First-principles data

Calculations on tetragonal Ni4Zn3Ge (I4/mmm) with DFT-HSE06 (remark: doubtful: it includes the strain energy of another functional's geometry) yield a formation energy of -0.27 eV per atom. With DFT-PBEsol, we obtain for rhombohedral La2CoRhO6 (R-3) a formation energy of -2.21 eV per atom. Calculations on a two-dimensional (2D) nanosheet of monoclinic ZrPtSSe3 (Cm) (layer number N = 1) with r2SCAN+rVV10 (remark: doubtful: it includes the strain energy of another functional's geometry) yield a formation energy of -0.89 eV per atom. Calculations on tetragonal SrCaAl4Po8 (P422) with DFT-r2SCAN yield a formation energy of -0.70 eV per atom. With DFT-HSE06, we obtain for trigonal BaCaAu2As2 (P-3m1) (remark: doubtful: it includes the strain energy of another functional's geometry) a formation energy of -0.99 eV per atom. Calculations on BaIrNiZn (R3m) with DFT-HSE06 (remark: doubtful: it includes the strain energy of another functional's geometry) yield a formation energy of -0.18 eV per atom. Calculations on MgScCu4 (F-43m) with r2SCAN+SOC yield a formation energy of -0.23 eV per atom. Calculations on rhombohedral SrCaF2 (R-3m) with vdW-DF-cx (remark: doubtful: it includes the strain energy of another functional's geometry) yield a formation energy of -2.96 eV per atom. With DFT-PBEsol, we obtain for CsZnI3 (C2/m) a formation energy of -1.18 eV per atom. Calculations on tetragonal La5Au (P4/mmm) with DFT-PBEsol yield a formation energy of -0.24 eV per atom. Calculations on Ni5Co3Cu3 (Cm) with DFT-PBEsol yield a formation energy of 0.07 eV per atom. Calculations on monoclinic Zr2TaSe5Te (Cm) with vdW-DF3-opt1 yield a formation energy of -1.12 eV per atom.